Calculated properties

Crystal; Case; Method; Mean Mg charge state from Bader partitioning, positive for electron loss [e]; Mean Zr charge state from Bader partitioning, positive for electron loss [e]; Mean O charge state from Bader partitioning, positive for electron loss [e]
ZrO2:Mg (3.12 cat%) in the monoclinic P21/c phase with compensating V_O on 1.56% of sites; film constrained in plane to the (111) net of the polar phase, biaxially strained by +2%, own lowest-energy orientation, alloy modeled by one Zr31MgO63 SQS; r²SCAN+rVV10; 1.77; 2.67; -1.34